DFT results

| Crystal | Symmetry | System | Method | Result |
|---|---|---|---|---|
| YbHg | Pm-3m | (110) surface, 13.0 Å film | DFT-PBEsol | γ_surf 0.88 J/m^2 |
| Cd6Se5Te | P31m | (10-10) surface, 13.1 Å film | N12 | valence band maximum below the vacuum level 5.42 eV |
| MgCuVO4 | Cmcm | Ge substituting for V, 1 in 6 | hybrid DFT (HSE06) | calculated largest gap near EF 1.566 eV; calculated electronic gap between occupied and empty levels 0.794 eV; cell spin magnetic moment 1 μ_B; largest atomic spin magnetic moment 0.746 μ_B |
| Rh₃Cu (100) | I4/mmm, No. 139 | thickness t = 9.3 Å | DFT (r2SCAN) | nearest-neighbor distance averaged over all atoms 2.612 angstrom; geometric slab thickness excluding atomic radii 7.449 angstrom; shortest interatomic distance 2.592 angstrom |